Computed values

With DFT-HSE06, we obtain for O2 on Se's site in free-standing monolayer PdSe2 (pentagonal) (remark: such sites, shapes and spins missed their lab check) a net spin moment (charge +1) of 1 μB, a net spin moment (charge 0) of 0.0 μB and a net spin moment (charge -1) of 1 μB.
With r2SCAN+rVV10, we obtain for a slab model of the monoclinic Hf0.5Zr0.5O2 (-111) surface (P21/c, free-standing, 5 cation layers) (ordered in alternate Hf and Zr planes, surface peroxide formed by adding 4 O per face to a 44 Å² cell) (remark: not checked against measurements; the k-mesh can miss a band edge) an electron affinity (from the bulk band edge, face with the higher vacuum level) of 4.63 eV and an electron affinity (from the bulk band edge, face with the lower vacuum level) of 4.58 eV.
Calculations on the reaction SiH4* → SiH3* + H* on Si-terminated C54-TiSi2(111) precovered with 10.3 Cl per nm² (1.36 nm² cell) with rev-vdW-DF2 (remark: this method missed its lab check on clean surfaces' barriers; the layer has a lower arrangement that the search missed; the surface itself rearranges; counts from the reactant's rearranged layer; the top may be too high, as its layer is in a higher form than the reactant's; may include a further rebuilding of the surface; the clean surface's value is doubtful; it binds differently on the clean surface) yield an energy of the transition state less that on the clean surface, both relative to the gas of 1.13 eV.
Calculations on the reaction Hf(NMe2)4 → C8H23HfN4* + H* (by C-H scission; Hf(NMe2)4 = tetrakis(dimethylamido)hafnium) at a full inhibitor layer of ethanethiol (bound by EtSH → C2H5S* + ½ H2; 6.1 per nm²), less one molecule per cell, on bare W(110) (1.48 nm² cell) with r2SCAN+rVV10 (remark: not checked against measurements; the inhibitors move aside, over an unknown barrier) yield a transition-state energy (relative to the separated reactants) of 0.30 eV, an activation barrier (from the adsorbed state) of 0.99 eV, a shift of the transition-state energy by the inhibitor (inhibited less uninhibited surface, each at its best site) of 3.92 eV and a reaction energy (from the separated reactants to the adsorbed products) of -0.80 eV.
Calculations on a surface Mo atom (bonded to H and 10 Mo; level with the adsorbate-free surface's top heavy atom; one of 2 alike) beside the adsorbed product of the step Et* → CH2=CH2* + H* (earlier: Et is adsorbed alone) on adsorbate-free Mo (110) facet (coverage = 0.89/nm2) with RPBE ΔSCF on r2SCAN+rVV10 geometries (remark: the product may have lower forms) yield a core-level Mo 3d5/2 binding energy (from the Fermi level, calibrated to one measured line) of 227.71 eV and a core-level Mo 3d5/2 binding-energy shift (relative to the substrate's own line) of -0.18 eV.
Calculations on an In atom (bonded to 6 O; 3.69 Å from the defect) at an O vacancy holding one H (charge -1; as H on metal; the missing O was bonded to 2 In and 2 Zn; nearest metals Zn at 1.9 Å, Zn at 2.0 Å, In at 2.2 Å, In at 2.4 Å and Zn at 3.3 Å) in amorphous In-Zn oxide (In:Zn = 1:2) with DFT-r2SCAN (remark: not checked against measurements; a learned potential made the glass; it may ionize in a larger cell; metals trap two of the electrons, and in HSE06 such forms are almost never as stable as charge +1; without the cell's charged background, about 0.2 eV higher per unit of positive charge; with the core hole its sign may differ) yield an initial-state In 1s binding-energy shift (relative to its element's mean in the defect-free film) of 0.06 eV and an initial-state In 1s binding-energy shift (relative to the same atom without the defect) of 0.12 eV.
Calculations on the reaction HfCp(OMe)3 → Hf(C5H5)(OMe)2* + OMe* (with one of the surface's OH pulled off it and onto the Hf; HfCp(OMe)3 = (cyclopentadienyl)trimethoxohafnium) on hydroxylated monoclinic ZrO2(-111), with 4.5 bridging OH per nm² (1.33 nm² cell, gas at 10 Pa) with transition-state theory on HSE06-D3(BJ)//r2SCAN+rVV10 (remark: r2SCAN+rVV10 missed its lab check on sticking probabilities; includes a rearrangement of the surface; the product can fall back, so it assumes a further step that takes 1 s; the product is barely a minimum; with estimated vibrations) yield a log10 of the net rate per site in s⁻¹, ignoring competing reactions (150 °C) of -11.0, a log10 of the net rate per site in s⁻¹, ignoring competing reactions (250 °C) of -8.7, a log10 of the net rate per site in s⁻¹, ignoring competing reactions (350 °C) of -7.1 and a log10 of the net rate per site in s⁻¹, ignoring competing reactions (450 °C) of -5.9.
With r2SCAN-D4//ωB97X-D3(BJ), we obtain for gaseous Si(iPr)F2 (name: difluoro(isopropyl)silicon) (remark: not checked against measurements) a vertical ionization energy of 8.53 eV, an adiabatic ionization energy of 7.50 eV, a vertical electron affinity of 0.83 eV and an anion vertical detachment energy of 1.99 eV.
With PBE0-D3(BJ)//ωB97X-D3(BJ), we obtain for the gas-phase dissociative electron attachment e⁻ + LaCl2(NMe2) → LaCl(NMe2) + Cl⁻ (remark: not checked against measurements) a thermochemical threshold energy at 0 K of 1.78 eV.
With scalar-relativistic r2SCAN, we obtain for an isolated neutral O–Si atom pair (lowest state found, E_int/V_nn, with V_nn the nuclear repulsion energy) (remark: not checked against measurements) a screening function (0.35 Å apart) of 0.171, a screening function (0.4 Å apart) of 0.137, a screening function (0.45 Å apart) of 0.112, a screening function (0.5 Å apart) of 0.0924, a screening function (0.6 Å apart) of 0.0660 and a screening function (0.7 Å apart) of 0.0493.
With LAK + Boltzmann transport with a constant mean free path, we obtain for tetragonal BaNb4O6 (space group P4/mmm) (relaxed using the r2SCAN functional) (remark: not checked against measurements) a transverse orbital magnetoresistance Δρ/ρ (averaged over three axes, with field times mean free path at 100 T nm) of 1.1 %, a transverse orbital magnetoresistance Δρ/ρ (averaged over three axes, with field times mean free path at 1000 T nm) of 27 %, a longitudinal orbital magnetoresistance Δρ/ρ (averaged over three axes, with field times mean free path at 100 T nm) of 0.61 % and a longitudinal orbital magnetoresistance Δρ/ρ (averaged over three axes, with field times mean free path at 1000 T nm) of 7.4 %.
Calculations on substitutional Be on the In site in zincblende indium arsenide (space group F-43m) (q = -1, without phonon-carrier scattering) with HSE06 (partly with r2SCAN force constants) + T-matrix and Boltzmann transport (remark: the same calculation in r2SCAN missed its lab check on dopants that give free carriers; the defect's scattering is probably a little low) yield a lattice thermal conductivity at 300 K (1e17 defects/cm³) of 27.2 W/(m K), a lattice thermal conductivity at 300 K (1e18 defects/cm³) of 27.1 W/(m K), a lattice thermal conductivity at 300 K (1e19 defects/cm³) of 25.8 W/(m K), a lattice thermal conductivity at 300 K (1e20 defects/cm³) of 18.9 W/(m K) and a lattice thermal conductivity at 300 K (1e21 defects/cm³) of 8.44 W/(m K).